individual Mo adatom on Cu(100) in the presence of 0.25 ML of coadsorbed Cl / r2SCAN+rVV10 (remark: this method missed its lab check on metal adatoms; the added element's arrangement is assumed) / adatom adsorption energy, E_ads = E(slab+atom) − E(slab) − E(atom): -3.827 eV